Hf5ZrRu6 (Cmmm), neutral Hf vacancy (site 1 of 3), 36-atom cell / r2SCAN / mean radial displacement of the defect's first coordination shell (positive outward) 0.063 Å / max. displacement of host atoms 0.152 Å
triclinic MoTa5Hf2C6 (P1), neutral Mo antisite on the Hf site (site 2 of 2), 28-atom cell / r2SCAN / mean radial displacement of the defect's first coordination shell (positive outward) -0.038 Å / max. displacement of host atoms 0.047 Å
rhombohedral Co3FeMgO8 (R-3m), neutral O vacancy defect (3-fold site), 26-atom cell / PBEsol / mean radial displacement of the defect's first coordination shell (positive outward) 0.035 Å / max. displacement of host atoms 0.068 Å
trigonal Ga3In3Sc2N8 (P3m1), neutral Sc antisite on the In site (site 3 of 3), 48-atom cell / HSE06 / mean radial displacement of the defect's first coordination shell (positive outward) -0.047 Å / max. displacement of host atoms 0.061 Å
tetragonal MgLi2GeS4 (I-4), neutral S vacancy defect, 32-atom cell / HSE06 / mean radial displacement of the defect's first coordination shell (positive outward) 0.069 Å / max. displacement of host atoms 0.593 Å
monoclinic Y6CSe5 (C2/m), neutral Se vacancy defect (site 2 of 3), 36-atom cell / r2SCAN / mean radial displacement of the defect's first coordination shell (positive outward) -0.081 Å / max. displacement of host atoms 0.098 Å
NiAuZn6 (P4/mmm), neutral Zn vacancy (next to 4 Ni and 8 Zn), 32-atom cell / r2SCAN / mean radial displacement of the defect's first coordination shell (positive outward) -0.086 Å / max. displacement of host atoms 0.241 Å
monoclinic ordered InAs0.2Sb0.8 (Cm), neutral Sb vacancy defect (site 2 of 4), 30-atom cell / r2SCAN / mean radial displacement of the defect's first coordination shell (positive outward) -0.280 Å / max. displacement of host atoms 0.945 Å